Computed values

compound & symmetry & case & theory & remark & E$_f$ [eV per atom] \\
\hline
Rb2SnF6 & P-3m1 & - & PBE & - & -2.75 \\
ScInGe$_2$O$_7$ & C2 & - & WC & - & -2.17 \\
In2GaP2As & Cm & - & revPBE & - & -0.29 \\
PdAuAl$_4$ & R$\bar{3}$m & - & PW91 & doubtful: it includes the strain energy of another functional's geometry & -0.56 \\
Al2 Ga1 In1 O8 Si1 & Cm & - & PBE & - & -2.33 \\
InAlO$_3$ & R$\bar{3}$c & - & MACE-MPA-0 (machine-learned potential) & - & -2.35 \\
BaBi$_2$O$_4$ & - & freestanding sheet & rSCAN & doubtful: it includes the strain energy of another functional's geometry & -1.83 \\
HfZrO$_4$ & Cmmm & - & MACE-MPA-0 (machine-learned potential) & - & -3.59 \\
Ta3NbN4 & C2 & - & r2SCAN & - & -1.32 \\
In6Ga2Se3S5 & - & sheet & LDA & doubtful: it includes the strain energy of another functional's geometry & -0.53 \\
CuZn$_2$ScS$_4$ & I$\bar{4}$2m & - & PBEsol & - & -0.98 \\
Mo$_3$S$_4$SeTe & Cm & freestanding sheet, 1 layer & r²SCAN+D3(BJ) & - & -0.79 \\
Li$_3$AlGa$_2$O$_6$ & C2/m & - & PBE & - & -2.19 \\
HfZrGe$_2$O$_8$ & P2 & - & PBEsol & - & -2.58 \\
Ni$_2$GeSi & Pmn2$_1$ & - & PBE & - & -0.40 \\
Cd$_3$Se$_2$S & Cmc2$_1$ & - & PBEsol & - & -0.58 \\